According to r²SCAN, Gd2Pd2In intermetallic in P4/mbm has an atomic volume of 22.4 Å3/atom. At the r²SCAN level, the lanthanum gallium selenide LaGaSe2 in P21/m shows an atomic volume of 25.0 Å3/atom. According to r²SCAN, NiPtGa in C2/m has an atomic volume of 13.2 Å3/atom. According to r2SCANh, Mg7Zn24SnO32 in P1 has an atomic volume of 11.9 Å3/atom. At the HSE06 level, the titanium tin oxide TiSnO3 in R-3 shows an atomic volume of 17.4 Å3/atom. According to r²SCAN, the lanthanum manganese oxide La5Mn5O16 in P1 has an atomic volume of 11.9 Å3/atom. At the r²SCAN level, TaCd8Zn7Si16P32 in I-4 shows an atomic volume of 20.2 Å3/atom. According to r²SCAN, UAl2Ge in P4/mmm has an atomic volume of 19.2 Å3/atom.